Simulation summary

orthorhombic VCl2 (vanadous chloride) (space group Pmmn) | r²SCAN+rVV10 | net magnetic moment: 0.00 μB per atom
monoclinic FeO(OH) (iron(III) oxyhydroxide) (space group Cm) | r²SCAN+U | net magnetic moment: 0.00 μB per atom